Computed values

cubic nickel disilicide [Fm-3m, No. 225]; PBEsol on r2SCAN geometries; ΔH_f: -0.45 eV atom⁻¹ [lab value: formation enthalpy = -86.5 kJ/mol (298 K)]
hexagonal niobium disilicide [P6_222, No. 180]; DFT-r2SCAN; ΔH_f: -0.54 eV atom⁻¹ [lab value: formation enthalpy = -32.1 kcal/mol (298 K)]